1. Fe2SrSi2 [Fddd, no. 70]: r2SCAN plasma frequency 1.52 eV, RMS Fermi velocity 1.93 ×10⁵ m/s, ρ0λ product 43.4 ×10⁻¹⁶ Ω m², minimum plasma energy ħω_p 1.00 eV, largest principal plasma frequency 1.95 eV, ρ0λ along the best axis 27.3 ×10⁻¹⁶ Ω m²